Computed values

[r2SCAN] LaIrZn (space group Pnma): ω_p = 3.59 eV, r.m.s. Fermi speed = 4.75 ×10⁵ m/s, ρλ = 19.5 ×10⁻¹⁶ Ω m², minimum plasma frequency = 3.10 eV, largest principal value of ω_p = 4.28 eV, ρ_0λ along the best axis = 13.3 ×10⁻¹⁶ Ω m²
[r2SCAN] ZrNbCu2Ge4 (space group P4mm): average Zr Bader charge = 1.50 e, average Nb Bader charge = 1.09 e, average Cu Bader charge = -0.12 e, average Ge Bader charge = -0.59 e